Computed values

[HSE] tetragonal CaCoAuSi2 in #119: calculated bandgap energy = 0.00 eV